Pt₄Th₃ (R3̄) | PET-OMat-S (machine-learned potential) | elastic constant C44 30.69 GPa | ν (Hill average) 0.408
Nb₄InC₂Bi (P6̄m2) | MACE-MPA-0 (machine-learned potential) | elastic constant C44 56.36 GPa | ν (Hill average) 0.317 | longitudinal wave velocity of the polycrystalline aggregate 5.052 km s⁻¹ | polycrystalline shear wave velocity 2.614 km s⁻¹ | θ_D from elastic constants 343.0 K
AgZrMg (P4/nmm) | EAM (force field) (remark: doubtful: it relaxed to a cell whose proportions differ from the given one's by over 8%) | elastic constant C44 49.87 GPa | ν (Hill average) 0.376 | longitudinal wave velocity of the polycrystalline aggregate 3.980 km s⁻¹ | polycrystalline shear wave velocity 1.773 km s⁻¹ | θ_D from elastic constants 215.8 K
Zr3Ir2RhAl3 (P-62m) | MACE-MPA-0 (machine-learned potential) | elastic constant C44 92.36 GPa | ν (Hill average) 0.368 | longitudinal wave velocity of the polycrystalline aggregate 4.970 km s⁻¹ | polycrystalline shear wave velocity 2.268 km s⁻¹ | θ_D from elastic constants 293.8 K
SrScPt2Zn (I-4m2) | PET-MAD-S 1.6 (machine-learned potential) | elastic constant C44 29.03 GPa | ν (Hill average) 0.342 | longitudinal wave velocity of the polycrystalline aggregate 3.627 km s⁻¹ | polycrystalline shear wave velocity 1.775 km s⁻¹ | θ_D from elastic constants 214.6 K
ZnCsAs (P6̄m2) | PET-OMat-S (machine-learned potential) | elastic constant C44 9.14 GPa | ν (Hill average) 0.246 | longitudinal wave velocity of the polycrystalline aggregate 3.170 km s⁻¹ | polycrystalline shear wave velocity 1.841 km s⁻¹ | θ_D from elastic constants 191.5 K
Ru₃Cr (P6₃/mmc) | SevenNet-l3i5 (machine-learned potential) | elastic constant C44 69.50 GPa | ν (Hill average) 0.355 | longitudinal wave velocity of the polycrystalline aggregate 5.774 km s⁻¹ | polycrystalline shear wave velocity 2.736 km s⁻¹ | θ_D from elastic constants 384.9 K
Hg₂OS (I4̄2d) | GGA-PBEsol | elastic constant C44 16.28 GPa | ν (Hill average) 0.441 | longitudinal wave velocity of the polycrystalline aggregate 3.158 km s⁻¹ | polycrystalline shear wave velocity 1.028 km s⁻¹ | θ_D from elastic constants 125.9 K